Relaxed structures from a DFT study of a recoiling Hf atom in HfO2; monoclinic baddeleyite structure, axes a < b < c, β = 99°, bonded to 7 O, 192-atom cell at 0 K, 31° from pointing at a bonded neighbour, on a line that passes 1.1 Å from the O atom 1.8 Å ahead

They can include metastable forms, forms that only their symmetry keeps from distorting, and reference structures, such as a clean host or a free molecule. Many lattices were held, and may come from another functional. Learned potentials proposed many of the starting structures, and made any amorphous part.

A supercell after a recoil (64 Hf and 128 O atoms), relaxed in r2SCAN:
192
Lattice="8.4685 0 10.3744 6.806 -5.1587 -10.4056 10.183 10.3175 -0.0208" pbc="T T T"
Hf 10.56 -0.211 -9.132
Hf 15.623 4.979 -9.117
Hf 12.753 2.393 -8.678
Hf 7.649 -2.858 -8.555
O 9.408 -1.704 -8.479
O 14.364 3.524 -8.397
O 5.924 -3.812 -7.828
O 11.159 1.279 -7.73
O 16.684 3.81 -7.651
O 11.735 -1.204 -7.548
O 8.391 -3.277 -6.756
O 13.483 1.745 -6.785
Hf 10.066 -2.354 -6.581
Hf 5.052 -2.474 -6.52
Hf 15.227 2.889 -6.54
Hf 7.269 0.195 -6.102
Hf 12.329 0.219 -6.117
O 14.065 -0.851 -5.855
O 9.037 -0.723 -5.892
O 13.981 4.352 -5.852
O 19.107 4.114 -5.728
O 10.761 -3.839 -5.16
O 15.822 1.267 -5.149
O 10.781 1.354 -5.141
O 11.274 -1.336 -4.916
O 6.219 -1.249 -4.946
O 11.245 3.831 -4.921
O 15.603 6.666 -4.893
O 16.172 3.705 -4.793
O 13.027 0.801 -4.161
O 7.986 0.868 -4.184
Hf 19.912 4.96 -4.174
O 12.942 5.958 -4.155
Hf 14.734 -0.256 -3.959
Hf 4.59 -0.189 -3.979
Hf 9.728 -0.182 -3.963
Hf 14.724 4.963 -4.025
O 18.133 6.016 -3.954
Hf 9.716 4.964 -3.93
Hf 6.773 -2.637 -3.565
Hf 16.922 2.263 -3.56
Hf 11.879 -2.802 -3.506
Hf 6.837 2.376 -3.481
Hf 11.899 2.384 -3.522
Hf 11.876 7.551 -3.52
O 13.617 -1.767 -3.255
O 3.422 -1.701 -3.258
O 8.557 -1.705 -3.318
O 13.643 3.343 -3.263
O 8.559 3.45 -3.244
O 18.566 3.571 -3.15
O 10.308 -3.915 -2.533
O 15.394 1.24 -2.546
O 5.243 1.272 -2.532
O 10.328 1.266 -2.539
O 10.338 6.421 -2.531
O 5.733 -1.222 -2.353
O 20.956 3.875 -2.389
O 10.846 -1.237 -2.332
O 15.919 -1.241 -2.346
O 10.875 3.933 -2.325
Hf 17.544 5.127 -2.277
O 15.49 6.31 -2.322
O 15.918 3.912 -2.232
O 17.73 1.683 -1.656
O 12.612 -3.455 -1.617
O 7.541 1.799 -1.584
O 12.593 7.008 -1.596
O 17.735 6.995 -1.598
O 12.543 1.784 -1.529
Hf 9.283 -2.327 -1.365
Hf 14.294 8.139 -1.364
Hf 14.342 -2.387 -1.34
Hf 14.309 2.645 -1.345
Hf 19.489 2.716 -1.338
Hf 9.297 2.814 -1.349
Hf 11.445 0.187 -0.893
Hf 16.553 0.165 -0.891
Hf 6.389 0.266 -0.902
O 13.46 4.535 -0.866
Hf 6.412 5.38 -0.886
Hf 11.541 5.403 -0.946
Hf 21.61 5.362 -0.93
O 13.154 -0.886 -0.663
O 8.127 -0.774 -0.702
O 18.312 -0.827 -0.674
O 3.018 -0.713 -0.656
O 18.337 4.318 -0.687
O 23.31 4.269 -0.662
O 8.126 4.331 -0.649
Hf 15.332 5.318 -0.444
O 14.943 -3.876 0.004
O 14.932 1.164 0.038
O 9.875 6.53 0.04
O 20.005 6.5 0.028
O 9.885 1.333 0.054
O 20.113 1.328 0.051
O 4.812 1.407 0.065
O 10.438 3.83 0.247
O 10.409 9.032 0.213
O 15.482 -1.398 0.273
O 10.383 -1.33 0.266
O 5.352 -1.191 0.269
O 15.456 3.516 0.267
O 20.514 3.835 0.274
O 5.34 3.87 0.278
O 14.556 6.907 0.291
O 16.928 5.908 0.876
O 22.308 5.996 0.944
O 12.16 0.783 1.015
O 1.999 0.876 0.989
O 7.118 0.885 0.993
O 17.291 0.868 0.984
O 12.053 5.956 0.966
O 7.149 6.055 0.998
Hf 8.82 -0.202 1.232
Hf 8.871 4.981 1.229
Hf 18.889 4.978 1.215
Hf 13.906 -0.295 1.252
Hf 3.724 -0.141 1.265
Hf 11.016 -2.804 1.68
Hf 11.023 2.325 1.661
Hf 16.093 2.317 1.712
Hf 5.961 2.422 1.68
Hf 16.095 7.592 1.684
Hf 10.967 7.662 1.664
O 7.674 -1.75 1.887
O 12.699 -1.742 1.943
O 12.754 3.317 1.885
O 7.714 3.457 1.935
O 17.783 3.46 1.933
O 12.75 8.637 1.948
Hf 13.115 5.196 2.407
O 19.566 6.416 2.608
O 9.459 1.247 2.652
O 14.538 1.229 2.672
O 4.408 1.296 2.654
O 9.485 6.401 2.702
O 20.085 3.942 2.843
O 14.616 6.47 2.773
O 15.058 9.126 2.85
O 9.95 -1.239 2.859
O 15.042 -1.23 2.871
O 10.019 3.918 2.852
O 14.931 3.954 2.968
O 11.942 6.68 3.4
O 11.74 1.748 3.612
O 6.707 1.772 3.576
O 16.822 1.796 3.623
O 16.882 6.91 3.551
O 21.874 6.903 3.583
Hf 8.427 2.796 3.823
Hf 18.582 2.797 3.828
Hf 18.59 7.97 3.81
Hf 13.53 2.643 3.873
Hf 13.526 8.056 3.863
Hf 20.727 5.386 4.248
Hf 10.617 0.189 4.274
Hf 5.565 0.265 4.264
O 12.443 4.407 4.293
Hf 10.507 5.374 4.281
Hf 15.759 5.389 4.308
O 7.266 -0.814 4.505
O 12.344 -0.849 4.529
O 17.45 4.339 4.533
O 9.051 1.344 5.248
O 19.182 6.519 5.227
O 14.158 1.314 5.279
O 14.146 6.521 5.28
O 9.579 3.836 5.446
O 14.751 9.015 5.43
O 9.549 -1.309 5.462
O 14.606 3.819 5.507
O 11.406 6.082 6.063
O 6.258 0.867 6.169
O 11.353 0.869 6.174
O 16.443 6.007 6.194
Hf 7.983 -0.188 6.43
Hf 13.121 4.981 6.43
Hf 10.193 2.381 6.868
Hf 15.291 7.55 6.873
O 11.918 3.479 7.056
O 17.009 8.603 7.104
O 8.618 1.278 7.831
O 13.681 6.412 7.846
O 19.288 9.11 8.029
O 14.215 3.943 8.066
O 10.918 1.786 8.751
O 15.997 6.905 8.752
Hf 12.651 2.826 9.019
Hf 17.724 7.988 9.022
Hf 9.711 0.282 9.464

A supercell after a recoil (64 Hf and 128 O atoms), relaxed in r2SCAN:
192
Lattice="8.4685 0 10.3744 6.806 -5.1587 -10.4056 10.183 10.3175 -0.0208" pbc="T T T"
Hf 10.568 -0.208 -9.155
Hf 15.657 4.978 -9.12
Hf 12.763 2.356 -8.718
Hf 7.666 -2.846 -8.583
O 9.418 -1.7 -8.503
O 14.387 3.49 -8.447
O 5.937 -3.792 -7.858
O 11.174 1.282 -7.751
O 11.734 -1.209 -7.56
O 16.679 3.823 -7.63
O 8.406 -3.274 -6.804
O 13.499 1.726 -6.843
Hf 10.068 -2.347 -6.607
Hf 15.228 2.857 -6.612
Hf 5.082 -2.455 -6.541
Hf 7.247 0.237 -6.127
Hf 12.323 0.225 -6.134
O 14.04 -0.866 -5.858
O 9.016 -0.74 -5.889
O 19.337 4.307 -5.851
O 14.049 4.316 -5.841
O 10.869 -3.791 -5.194
O 10.775 1.366 -5.158
O 15.841 1.356 -5.173
O 15.651 6.661 -4.955
O 11.273 -1.3 -4.911
O 6.222 -1.227 -4.946
O 11.268 3.838 -4.941
O 16.389 3.903 -4.507
O 7.989 0.888 -4.229
O 13.063 0.862 -4.221
Hf 20.148 4.991 -4.226
O 12.944 5.999 -4.216
O 18.305 6.124 -4.15
Hf 4.576 -0.203 -3.978
Hf 9.706 -0.188 -3.976
Hf 14.75 -0.245 -3.979
Hf 9.705 4.949 -3.955
Hf 14.67 5.02 -4.008
Hf 6.753 -2.649 -3.595
Hf 11.926 -2.757 -3.518
Hf 16.9 2.148 -3.536
Hf 6.816 2.361 -3.507
Hf 11.907 2.378 -3.527
Hf 11.859 7.553 -3.513
O 8.511 -1.683 -3.26
O 8.549 3.429 -3.263
O 18.744 3.43 -3.312
O 3.434 -1.74 -3.234
O 13.634 -1.717 -3.24
O 13.632 3.443 -3.21
Hf 17.552 4.899 -2.894
O 10.38 -3.897 -2.577
O 10.35 1.261 -2.563
O 5.249 1.232 -2.538
O 15.375 1.21 -2.538
O 15.505 6.277 -2.467
O 10.326 6.422 -2.545
O 21.017 3.894 -2.396
O 5.732 -1.285 -2.34
O 10.819 -1.253 -2.326
O 15.948 -1.25 -2.338
O 10.85 3.927 -2.332
O 15.953 3.846 -2.08
O 17.754 1.683 -1.668
O 17.719 6.722 -1.696
O 12.652 -3.419 -1.615
O 7.56 1.715 -1.622
O 12.608 1.739 -1.609
O 12.627 6.9 -1.602
Hf 9.252 -2.387 -1.391
Hf 19.499 2.739 -1.371
Hf 9.277 2.792 -1.369
Hf 14.307 8.008 -1.361
Hf 14.385 -2.36 -1.334
Hf 14.286 2.8 -1.308
Hf 21.667 5.383 -0.97
Hf 6.376 0.222 -0.91
Hf 11.468 0.198 -0.922
Hf 16.559 0.191 -0.888
O 18.223 4.354 -0.851
Hf 6.404 5.366 -0.918
Hf 11.449 5.394 -0.907
O 8.051 -0.93 -0.651
O 3.026 -0.805 -0.663
O 13.202 -0.84 -0.668
O 18.305 -0.831 -0.688
O 8.112 4.303 -0.672
O 23.351 4.295 -0.681
O 13.203 4.362 -0.622
Hf 16.304 5.417 -0.551
O 14.991 -3.845 0.008
O 4.819 1.348 0.049
O 9.889 1.307 0.031
O 20.105 1.327 0.022
O 9.879 6.513 0.047
O 20.041 6.473 -0.008
O 15.01 1.372 0.061
O 10.383 -1.347 0.245
O 20.517 3.817 0.211
O 14.866 6.59 0.163
O 10.416 9.016 0.237
O 5.317 -1.295 0.273
O 15.495 -1.316 0.274
O 5.332 3.844 0.26
O 10.404 3.811 0.256
O 15.406 3.884 0.418
O 22.323 5.986 0.937
O 12.194 0.846 0.967
O 2.02 0.851 0.99
O 7.133 0.872 0.955
O 17.315 0.884 0.968
O 7.128 6.02 0.97
O 12.1 5.969 1.031
O 17.297 6.075 1.031
Hf 8.832 -0.227 1.225
Hf 8.853 4.952 1.235
Hf 19.054 4.97 1.207
Hf 3.724 -0.181 1.259
Hf 13.922 -0.235 1.253
Hf 13.788 4.958 1.361
Hf 11.058 -2.786 1.667
Hf 11.017 2.332 1.668
Hf 5.964 2.397 1.664
Hf 16.128 2.365 1.702
Hf 10.992 7.606 1.706
Hf 16.089 7.619 1.753
O 12.716 -1.69 1.928
O 7.699 3.447 1.931
O 17.846 3.477 1.865
O 12.798 8.551 1.889
O 7.653 -1.701 1.962
O 12.737 3.385 1.95
O 9.464 1.236 2.634
O 4.424 1.277 2.632
O 14.562 1.259 2.649
O 19.63 6.41 2.61
O 9.445 6.371 2.661
O 14.584 6.39 2.683
O 20.146 3.935 2.82
O 15.076 9.102 2.843
O 9.97 -1.254 2.853
O 15.054 -1.215 2.861
O 10 3.892 2.859
O 15.025 3.903 2.925
O 6.729 1.757 3.545
O 11.764 1.711 3.574
O 16.867 1.788 3.561
O 11.757 6.901 3.586
O 16.841 6.949 3.616
O 21.929 6.886 3.552
Hf 8.437 2.805 3.83
Hf 18.599 2.816 3.807
Hf 13.474 7.967 3.828
Hf 18.595 7.969 3.823
Hf 13.487 2.777 3.858
Hf 5.612 0.251 4.225
Hf 10.613 5.371 4.238
Hf 20.76 5.395 4.229
Hf 10.629 0.191 4.264
Hf 15.701 5.382 4.285
O 12.335 -0.878 4.54
O 7.325 -0.781 4.511
O 12.343 4.313 4.514
O 17.45 4.347 4.498
O 9.072 1.348 5.24
O 14.132 1.349 5.25
O 19.193 6.502 5.21
O 14.128 6.508 5.271
O 14.867 8.985 5.43
O 9.561 -1.326 5.468
O 14.643 3.84 5.48
O 9.546 3.85 5.46
O 6.297 0.89 6.167
O 11.347 0.851 6.173
O 11.344 5.963 6.152
O 16.437 5.983 6.185
Hf 7.997 -0.184 6.437
Hf 13.097 4.938 6.427
Hf 10.193 2.383 6.868
Hf 15.318 7.522 6.867
O 11.932 3.42 7.11
O 17.041 8.592 7.107
O 8.627 1.273 7.835
O 13.701 6.41 7.846
O 19.316 9.092 8.042
O 14.221 3.91 8.052
O 10.925 1.749 8.762
O 16.016 6.897 8.76
Hf 12.643 2.802 9.022
Hf 17.735 7.984 9.028
Hf 9.742 0.25 9.472
